First-principles data

Calculations on ZnBa3O4 (R-3c) with r2SCAN+rVV10 yield an E_form of -2.57 eV atom⁻¹.